Calculated properties

NH$_{2}$/H-terminated Si(100)-(2×1) (one of each per dimer, all NH$_{2}$ on the same side of the dimer row), band of the antisymmetric Hf-Cl stretch of Cl bonded to Hf (mixed with the motion of the slab's own bonds; one mode per cell) at the reacting site after the step N-H* + HfCl4 → N-HfCl3* + HCl, 1.2 nm² per periodic cell | rev-vdW-DF2 (remark: the product may have lower forms; less sure, as it couples to atoms that were held) | vibrational frequency in the harmonic approximation: 322 cm-1
α-cristobalite SiO$_{2}$(101) surface with 4.9 single silanol groups per nm², band of the rock of SiH3 bonded to O (2 modes per cell) at the reacting site after the step Hf-O-H* + SiH3(NiPr2) → Hf-O-SiH3* + HNiPr2 (earlier: HfCl4 binds at O-H and loses Cl as HCl, then H2O replaces the grafted group's Cl with OH, releasing HCl (three times)), 1.6 nm² per periodic cell | rev-vdW-DF2 (remark: such values missed their lab check in r2SCAN+rVV10; the product may have lower forms) | harmonic freq. (intensity-weighted avg.): 706 cm-1